Computed values

1. CdSiNSb in #156, +1.5% strain along the [1-100] axis, no transverse cell relaxation: DFT (PBE) average nearest-neighbor distance 2.099 Å, shortest Si–X distance (X in the first shell) 1.712 Å, longest Si–neighbour distance in the first coordination sphere 1.712 Å